First-principles data

DFT (LDA) run on B19 MoPt (remark: doubtful: it includes the strain energy of another functional's geometry) finished: heat of formation = -0.37 eV per atom
PET-OMat-S (machine-learned potential) run on Pt2Ni2GeSi3 (#6) finished: bulk modulus = 160 GPa
GW (G0W0 from PBE) run on NaLi5P2 (#156), (0001) biaxial strain, ε = +2% finished: computed VBM–CBM gap = 1.76 eV
DFT-PBEsol run on ScTaInC (P-3m1), P3m1 order with 0% unlike pairs finished: computed VBM–CBM gap = 0.00 eV
DFT-PBE run on VSnSe4, two-dimensional crystal, uniaxial strain of +2% parallel to the shortest primitive vector finished: magnetic moment per atom = 0.14 Bohr magnetons per atom
r2SCAN+rVV10 run on HfTi2NbN4 (#25) (remark: doubtful: it includes the strain energy of another functional's geometry) finished: heat of formation = -1.86 eV per atom
DFT (LDA) run on SnSi2O6 (C222) finished: computed VBM–CBM gap = 3.23 eV
WC run on Hf2TiC3 (#139) finished: average volume per atom = 11.6 Å^3/atom
r2SCAN+D3(BJ) run on Zr3Se2S4 (#2), keeping the Sn3Se2S4 lattice finished: mean distance to the closest neighbouring atom = 2.590 Å, average of the 6 shortest interatomic distances from the Zr site = 2.607 Å
PW91 run on scandium niobate (#115) (remark: doubtful: it includes the strain energy of another functional's geometry) finished: heat of formation = -3.01 eV per atom
DFT-PBEsol run on MnFePt3Ni3 (#115) finished: heat of formation = -0.19 eV per atom
WC run on LuMn4Al8 (#139) finished: density of states within about 0.4 eV of the Fermi energy = 0.659 states/eV per atom
rev-vdW-DF2 run on Sc2Ge2Te5 (#164), (0001) biaxial strain, ε = -0.75% finished: elastic strain energy = 0.920 meV atom⁻¹, average in-plane normal stress (+ tensile, − compressive) = -0.654 GPa
PBE+D3(BJ) run on CuBiO2 (#99) finished: heat of formation = -0.67 eV per atom
DFT-PBE run on RuCu3 (#166) finished: average volume per atom = 12.6 Å^3/atom
DFT-PBEsol run on PbSrHf2O6 (#123), keeping the BaSrHf2O6 lattice finished: mean distance to the closest neighbouring atom = 2.238 Å, average of the 12 shortest interatomic distances from the Pb site = 2.949 Å